formula, symmetry, case, method, number of unpaired electrons outside 4f shells in charge state +1, number of unpaired electrons outside 4f shells in charge state 0
Al2MgO4 spinel, Fd-3m, Gd atom occupying a Mg lattice site (GdMg), DFT (r2SCAN), 0.0, 1